Crystal  Symmetry  System  Theory  Remark  low-temperature effective formation energy at exact stoichiometry [eV]
Al2Ca  Fd-3m  antisite Al on the Ca sublattice  PBEsol + dilute-defect thermodynamics  not checked against measurements  1.32
Al2Lu  Fd-3m  native Lu interstitial, displacing one Al atom from its lattice site  r²SCAN + dilute-defect thermodynamics  not checked against measurements; may not be converged with the cell's size  5.07